DFT results

1. IrNi₃Ge₄ (P2₁/m): WC (remark: doubtful: it includes the strain energy of another functional's geometry) formation energy -0.36 eV per atom
2. MoNbCN (P4/mmm): PET-OMat-S (machine-learned potential) stiffness matrix element C44 67.09 GPa, polycrystalline Poisson's ratio ν (Hill average) 0.326, polycrystalline longitudinal sound velocity 7.439 km s⁻¹, vt (polycrystal) 3.780 km s⁻¹, Debye temperature derived from elastic moduli 571.9 K
3. Mg₂Zn₂SeTe₃ (Pm), +1% biaxial strain in the (001) plane: MACE-MPA-0 (machine-learned potential) ΔE vs. the undeformed cell 1.490 meV atom⁻¹, ⟨σ∥⟩ (tension positive) 0.773 GPa
4. Al₃P₂As (P3m1): PET-OMAD-S (machine-learned potential) Voigt–Reuss–Hill shear modulus 39.93 GPa, polycrystalline Young's modulus (Hill) 102.3 GPa, stiffness matrix element C11 140.0 GPa, stiffness matrix element C12 52.58 GPa, stiffness matrix element C13 42.41 GPa, stiffness matrix element C33 147.5 GPa
5. SnGeO₄ (Cmmm), -1.5% uniaxial strain along [010]: DFT-PBE maximum first-shell O–neighbour separation r_max 2.074 Å, average strain perpendicular to the loading direction 0.129 %
6. CuAlPt2F12 (P-1): DFT-PBEsol (remark: doubtful) orientationally averaged effective hole mass (harmonic average) 3.336 mₑ
7. GaAl₃As₄ (Cm), +3% shear strain between [001] and [010]: revPBE+D3(BJ) calculated band-gap energy 1.07 eV [lab value: unstrained Ga0.25Al0.75As (alloy, F-43m): band gap = 2.0 eV (300 K, indirect, Schottky barrier photoresponse)]
8. SrLa₃As₃S (P6̄m2): DFT-PBEsol (remark: without LO-TO splitting) highest optical phonon frequency at Γ 261 1/cm
9. AgBiSeCl₂ (Cmcm): HSE06@PBE calculated band-gap energy 2.16 eV
10. TiO₂ (titanium dioxide) (P3₂21), +1.6% biaxial strain in the (0001) plane: PBE0 calculated band-gap energy 5.57 eV [lab value: TiO2 (TiO2(B)): band gap = 3.0 eV (n-type)]
11. MnVO₄ (Cmmm): DFT (LDA) cell parameter a 6.244 Å, b 6.291 Å, c 2.768 Å, density ρ 5.189 g/cm3, average nearest-neighbor distance 1.866 Å
12. AsGa₂AlSb₄ (P4̄m2): LAK total density of states (TDOS) at EF 0.099 states/eV per atom